Simulation summary

r²SCAN predicts that Cu2AuIn4 [R-3m, No. 166] has a L* value of 90, a CIELAB red-green coordinate a* of 0.00, a b* (CIELAB color) of -3 and a CIELAB chroma C* of 3.